First-principles data

Task: estimate the transition-state theory on rev-vdW-DF2//r2SCAN+rVV10 result for the reaction [C5H7O2]* + TiCl4 → Cl* + [C5H7O2]TiCl3* at a full inhibitor layer of acetylacetone (enol) (bound by Hacac → C5H7O2* + ½ H2; 3.4 per nm²), less one molecule per cell, on clean TiN(100) surface (lateral cell area 1.78 nm², under 10 Pa of gas) (remark: not checked against measurements; from a constrained structure, not a true saddle; the adsorbed precursor is ionized, so this holds only at about one per cell; the product can fall back, so it assumes a further step that takes 1 s; with estimated vibrations).
Answer: log10 of the net rate per site in s⁻¹, ignoring competing reactions (150 °C) -2.7, log10 of the net rate per site in s⁻¹, ignoring competing reactions (250 °C) -4.8 and log10 of the net rate per site in s⁻¹, ignoring competing reactions (350 °C) -6.1

Q: What does optB88-vdW//r2SCAN+rVV10 give for the reaction MoCp2H2 → MoH(C5H5)2* + H* (MoCp2H2 = bis(cyclopentadienyl)dihydridomolybdenum) on Co(0001) (clean surface) (simulation cell cross-section 0.84 nm²) (remark: r2SCAN+rVV10 missed its lab check on barriers; crowded by its periodic images; the adsorbed molecule has a nearly broken bond)?
A: The activation barrier (from the adsorbed state) is 0.45 eV.

Task: estimate the r²SCAN result for hydrogen trapped by the ruthenium vacancy in tetragonal ruthenium(IV) oxide (P4_2/mnm, no. 136) (hydrogen with 1 O in its first coordination shell) (remark: run without spin, though r2SCAN would give the crystal moments).
Answer: Bader charge of H 0.68 e and Bader volume of H 2.0 Å³

Task: estimate the r2SCAN-D4//PBE0-D3(BJ) result for the gas-phase reaction IrH(PF3)4 → IrH(PF3)3 + PF3 (remark: not checked against measurements).
Answer: bond dissociation enthalpy at 298 K 177.3 kJ/mol